Calculated properties

TaMnGe₄ [C2/m, #12]
functional: DFT (PBEsol)
density of states within about 0.2 eV of the Fermi level: 0.383 states/eV per atom
spin polarisation near the Fermi level: 8.96 %
largest spin moment on one atom: 1.333 μB

MoSi2-type Ti₂Zn, (001) slab, 21.4 Å film
functional: DFT (PBEsol)
density of states within about 0.2 eV of the Fermi level: 1.180 states/eV per atom

orthorhombic NiGe [Pnma, #62], (001) slab, 5.8 Å film
functional: DFT (PBEsol)
density of states within about 0.2 eV of the Fermi level: 0.573 states/eV per atom

Ag [Fm-3m]
functional: WC
remark: doubtful
density of states within about 0.2 eV of the Fermi level: 0.264 states/eV per atom

rock-salt ZrC [Fm-3m], (001) surface, 11.8 Å film
functional: DFT (r2SCAN)
density of states within about 0.2 eV of the Fermi level: 0.143 states/eV per atom

Ga2Ta3 [P4/mbm]
functional: RPBE
density of states within about 0.2 eV of the Fermi level: 0.308 states/eV per atom

VPBr [P63mc], sheet, 4 layers
functional: DFT (LDA)
density of states within about 0.2 eV of the Fermi level: 1.006 states/eV per atom
spin polarisation near the Fermi level: -5.42 %
largest spin moment on one atom: 0.228 μB

L10 PdZn, (101) slab, 13.3 Å film
functional: DFT (PBE)
density of states within about 0.2 eV of the Fermi level: 0.291 states/eV per atom

B2 FeRh, (110) slab, 12.8 Å film
functional: DFT (PBE)
remark: doubtful
density of states within about 0.2 eV of the Fermi level: 0.841 states/eV per atom

TiFeS₂ [P3̄m1, #164], (101̄0) slab, 5.8 Å film
functional: DFT (PBE)
density of states within about 0.2 eV of the Fermi level: 0.859 states/eV per atom
spin polarisation near the Fermi level: -59.35 %
largest spin moment on one atom: 2.539 μB

Ag₂Ni₃Sn₂ [Cm, #8], (010) slab, 4.0 Å film
functional: DFT (PBEsol)
density of states within about 0.2 eV of the Fermi level: 0.904 states/eV per atom

B2 FeCo [Pm3̄m, #221], (110) slab, 5.9 Å film
functional: DFT (PBEsol)
density of states within about 0.2 eV of the Fermi level: 0.774 states/eV per atom
spin polarisation near the Fermi level: -50.85 %
largest spin moment on one atom: 2.811 μB